Simulation summary

Pd₂Pt₄Au₃ (space group Immm)
functional: DFT (r2SCAN)
remark: the magnetic order is undecided
maximum local moment m_max: 0.20 Bohr magnetons
volume magnetization μ_0M: 0.06 T
abs(P(E_F)): 3 %
energy of the lowest non-ferromagnetic order relative to the ferromagnetic state: 1 meV per magnetic atom

LiBaSrBiSe (space group P4/nmm)
functional: DFT (r2SCAN)
theoretical density: 5.33 g cm⁻³
decomposition energy ΔE_d (compound minus competing phases): 21 meV/atom
cohesive energy: 3.59 eV atom⁻¹

ReAu₁₁Bi₆Sb₁₂Te₆ (space group P3), (10-11) slab
functional: DFT (r2SCAN)
surface formation energy: 0.4 J m⁻²

PtSbI (space group Pmmn)
functional: r²SCAN+D3
compression modulus: 31 GPa

Ho4PtTl (space group F-43m)
functional: DFT (r2SCAN)
theoretical density: 11.14 g cm⁻³
decomposition energy ΔE_d (compound minus competing phases): -3 meV/atom
electronic DOS g(E_F): 0.82 per eV per atom

MgGaAl₂ (space group P4/mmm), (111) slab
functional: DFT (r2SCAN)
surface formation energy: 0.7 J m⁻²

α-germanium monosulfide, temperature: 300, carriers: holes, doping: 19
functional: phonons at Γ and the response to a field (r²SCAN+rVV10)
static dielectric constant used in AMSET: 18.0
effective polar-mode energy E_po: 36 meV

LaC₉ (space group C2/m)
functional: r²SCAN+rVV10
elastic shear modulus: 97 GPa
modulus of elasticity: 225 GPa

Ca₁₅AgGe₁₆N₃₂ (space group I-4), neutral V_N center
functional: DFT (r2SCAN)
change in net spin moment caused by a single vacancy: 1 Bohr magnetons

Ag₂Hg₂SiSe₃S₂ (space group P2₁)
functional: DFT (r2SCAN)
elastic shear modulus: 13 GPa
modulus of elasticity: 37 GPa

SrTi₂O₅ (space group Pbam)
functional: DFT (r2SCAN)
elastic shear modulus: 70.9 GPa
modulus of elasticity: 183 GPa

HgTiO3 (space group R-3)
functional: r²SCAN+U+rVV10
theoretical electronic band gap: 2.0 eV